First-principles data

crystal & case & theory & conduction band minimum below the vacuum level [eV] \\
\hline
CaMg$_{2}$Sb$_{2}$ & (0001)-oriented film, about 8 Å thick, with Cd for the outermost Mg & PBEsol & 3.52 \\